Task: estimate the r2SCAN result for Al1 Ta1 Ti2 (space group P4/mmm, no. 123).
Answer: enthalpy of formation -0.23 eV atom⁻¹

Q: What does r2SCAN give for Al4 In2 La3 (space group C2/m, no. 12)?
A: The enthalpy of formation is -0.56 eV atom⁻¹.

Task: estimate the r²SCAN+rVV10 result for Br12 Ca1 Cd3 Cs4 (space group Im-3m, no. 229).
Answer: enthalpy of formation -1.67 eV atom⁻¹

Task: estimate the r2SCAN result for Co1 Ga3 Ni12 (space group P4/mmm, no. 123).
Answer: enthalpy of formation -0.21 eV atom⁻¹

Q: What does r2SCAN give for Hf1 N2 Np1 Te1 (space group P21/m, no. 11)?
A: The enthalpy of formation is -1.65 eV atom⁻¹.

Q: What does r2SCAN give for H1 Ni1 Zr1 (space group Cmcm, no. 63)?
A: The enthalpy of formation is -0.46 eV atom⁻¹.

Task: estimate the r2SCAN result for Mg6 Sr2 Zn3 (space group P-62m, no. 189).
Answer: enthalpy of formation -0.07 eV atom⁻¹

Q: What does r²SCAN+U+rVV10 give for I6 Mn2 Rh1 (space group C2/m, no. 12)?
A: The enthalpy of formation is -0.61 eV atom⁻¹.